DFT results

With vdW-DF, we obtain for molybdenum-site tungsten in monoclinic TaMoS3Te (space group P2/m) (1 of 4 replaced) an electronic DOS in a window of about ±0.4 eV centered on the Fermi energy of 0.485 states/eV per atom. With rVV10, we obtain for orthorhombic niobium disulfide (NbS2) (space group Cmcm) an electronic DOS in a window of about ±0.4 eV centered on the Fermi energy of 0.732 states/eV per atom. With HSE, we obtain for hexagonal Mg6AuBi2(10-10) (space group P-62m) (13.2 Å slab) (remark: doubtful: it includes the strain energy of another functional's geometry) a surface energy γ of 0.44 J m⁻². Calculations on orthorhombic BaPdCl4(010) (space group Pbcn) (12.4 Å slab) with HSE yield a calculated band gap of 3.20 eV. With r²SCAN+D3(BJ), we obtain for monoclinic CdSnZn2O4 (space group Pm) (remark: doubtful: a label or description may not fit the structure that was computed) a unit-cell parameter a of 4.818 angstrom, a unit-cell edge length b of 3.345 angstrom and a unit-cell edge length c of 7.220 angstrom. Calculations on a neutral missing germanium atom (site 1 of 3) in tetragonal La2Cu3PtGe4 (space group P-4m2) (cell size N_atoms = 30) with r²SCAN yield a mean outward relaxation of the nearest neighbours around the defect of 0.059 angstrom and a largest displacement of a host atom of 0.078 angstrom. With DFT-LDA, we obtain for the (110) surface of Zr2VN2 (space group C2/m) (8.2 Å film) (remark: doubtful: it includes the strain energy of another functional's geometry) a surface energy γ of 2.95 J m⁻². Calculations on monoclinic In3Al4P2As5 (space group Cm) with HSE12 yield a calculated widest band gap in the vicinity of the Fermi level of 2.333 eV and a calculated energy separation between the highest filled and lowest empty states of 2.333 eV. Calculations on Ca substituting for Y in Mg3Y2Cu (space group R-3m) (1 in 8) with r²SCAN yield an electronic DOS in a window of about ±0.4 eV centered on the Fermi energy of 0.776 states/eV per atom. With HISS, we obtain for rhombohedral Ba2NiCu(11-20) (space group R3m) (8.6 Å slab) a WF of 2.40 eV. With optB88-vdW, we obtain for platinum-site rhodium in trigonal TiPtSe3Te (space group P3m1) (1 of 4 replaced) an electronic DOS in a window of about ±0.4 eV centered on the Fermi energy of 0.573 states/eV per atom. With AM05, we obtain for a neutral strontium interstitial in orthorhombic Sr3Pd4Sb4 (space group Pmmm) (cell size N_atoms = 33) an electronic DOS in a window of about ±0.4 eV centered on the Fermi energy of 0.323 states/eV per atom. Calculations on tetragonal B4P3Sb (space group I-42m) with GGA-PBEsol (remark: doubtful: it relaxed to a cell whose proportions differ from the given one's by over 8%) yield an average volume per atom of 12.9 Å³ per atom. Calculations on a neutral missing indium atom (site 3 of 3) in cubic Au4In7Bi (space group P-43m) (24-atom supercell, elemental reference states) with MACE-MPA-0 (machine-learned potential) yield a defect formation energy of 0.93 eV. Calculations on a neutral germanium interstitial in orthorhombic SrCaCuGe2Si (space group Fmmm) (24-atom supercell, elemental reference states) with GGA-PBEsol yield a defect formation energy of 1.45 eV. Calculations on tetragonal PdNiSn4 (space group P4/mmm) with MACE-MPA-0 (machine-learned potential) yield an average volume per atom of 22.5 Å³ per atom.